## hexagonal Ca₅(PO₄)₃F (space group P6₃/m, no. 176), free carriers (electrons)
r2SCAN + SOC results
maximum PF/τ at 300 K: 3.0 ×10¹⁰ W/(m K² s)
maximum PF/τ at 600 K: 8.0 ×10¹⁰ W/(m K² s)
maximum PF/τ at 900 K: 13 ×10¹⁰ W/(m K² s)